DFT results

We ran HSE on a substitutional Ga impurity at the Si site (Ga<sub>Si</sub>) in alpha-quartz SiO<sub>2</sub> (charge 0, spin 1/2, about C1 symmetry, nucleus: O with 2 Si at 1.59 to 1.63 Å, 2.54 Å from the atom with the most spin) (remark: HSE06, which gave the structure, may spread the hole too far) and found that its isotropic hyperfine interaction with the oxygen-17 nucleus is -3.84 MHz, its axial component of the ¹⁷O hyperfine tensor, (A∥ − A<sub>iso</sub>)/2 is -14.0 MHz, its ¹⁷O quadrupolar coupling constant C<sub>Q</sub> is -5.16 MHz, its asymmetry parameter η is 0.59, its spin density integrated over the atom's Voronoi cell is 0.075 electrons and its net s-electron spin within the atom's projector augmented-wave sphere is 0.001 electrons.
We ran rev-vdW-DF2 on Ir(CH<sub>2</sub>CHCH)(CO)<sub>3</sub> adsorbed on the Ir(211) surface (remark: this method missed its lab check; some starts fell apart, so it may be short-lived) and found that its E<sub>f</sub> (vs. Ir(s), CH<sub>4</sub>(g), H<sub>2</sub>O(g), H<sub>2</sub>(g)) is 5.49 eV.
We ran r²SCAN on a substitutional Hf impurity at the La site (Hf<sub>La</sub>) in hexagonal La<sub>2</sub>O<sub>3</sub> (space group #164) (remark: this charge state isn't settled) and found that its nearest-neighbour Hf–O distance, charge state +1 is 2.12 Å, its Δr(Hf) from the lattice site, q = +1 is 0.21 Å, its nearest-neighbour Hf–O distance, charge state -1 is 2.02 Å and its Δr(Hf) from the lattice site, q = -1 is 0.69 Å.
We ran HSE06 on r2SCAN geometries on an O atom (bonded to 3 Ga; 2.26 Å from the defect) at an O vacancy (charge +2; the missing O was bonded to 4 Ga; nearest metals Ga at 1.9 Å, Ga at 2.1 Å, Ga at 2.4 Å, Ga at 2.6 Å and Ga at 3.1 Å) in glassy Ga<sub>2</sub>O<sub>3</sub> (remark: such values missed their lab check; a learned potential made the glass) and found that its ¹⁷O QCC (C_Q) is 2.86 MHz.
When a surface Al atom (bonded to F and 3 O; 1.6 Å below the adsorbate-free surface's top heavy atom) beside intact adsorbed aniline on amorphous Al<sub>2</sub>O<sub>3</sub> with 7.2 F atoms/nm² (coverage 0.90 per nm²) is calculated with r2SCAN ΔSCF on r2SCAN+rVV10 geometries (remark: its lab check passed, but had no case like this; one small patch, and a learned potential made the glass; the surface is metastable, as it has a lower form; a bond of the surface opens), the Al 2p3/2 CLS relative to the substrate component is -0.07 eV, the initial-state Al 2p3/2 chemical shift referenced to the substrate signal is -0.49 eV and the ΔBE_final(Al 2p3/2) vs. substrate peak is 0.42 eV.
When As<sub>i</sub> migration in Si (path: the lowest for long-range travel, charge -1) is calculated with r²SCAN (remark: this method missed its lab check), the migration volume (positive if pressure raises the barrier) is 1.3 Å3, the biaxial strain sensitivity of the activation energy for migration, (001) plane, tension positive, signed minimum over orientations is -114 meV/%, the maximum ∂E<sub>m</sub>/∂ε<sub>biax</sub> over orientations, (001) plane, tensile strain positive is 198 meV/%, the minimum strain derivative of the migration barrier over orientations, uniaxial stress along [110] (tensile strain positive) is -57 meV/% and the largest (most positive) strain coefficient of the migration energy among orientations, under uniaxial tension along [110] is 110 meV/%.
When the gas-phase dissociative electron attachment e⁻ + SiH2(NMe2)2 → SiH(NMe2)2 + H⁻ is calculated with CCSD(T)//ωB97X-D3(BJ) (remark: not checked against measurements), the thermochemical threshold at 0 K is 3.20 eV.
We ran HSE on a Si dangling bond (backed by three O) with added H near the interface of SiO2 on Si0.75Ge0.25(110) strained to Si (4.3 Å into the amorphous SiO2 from interface 2) (remark: one site in one model; a lower structure may be missing; this method missed its lab check) and found that its passivation reaction energy relative to H<sub>2</sub> molecules, with the Fermi level at Si<sub>0.75</sub>Ge<sub>0.25</sub> midgap (negative if exothermic) is -1.86 eV.